Computed values

Within r2SCAN, a nitrogen–yttrium defect pair (N_O–Y_Hf) in monoclinic HfO₂ (P2₁/c) (remark: the host may rearrange around N_O–Y_Hf(+1)) is found to have a binding energy (positive if they attract) (N_O(+2) + Y_Hf(-1) → N_O–Y_Hf(+1)) of 0.54 eV.